First-principles data

formula; system; method; remark; q_Si (IAO, ground state) [e]
SiO₂-covered Si(110); "Si atom (bonded to 4 O at 1.58 to 1.74 Å; 2.3 Å from the defect's centre; 3.3 Å into the amorphous SiO2 from the interface) at interstitial H (charge +1; 4.3 Å into the amorphous SiO2 from the interface) in a stack"; HSE06; one small model of the interface; 1.85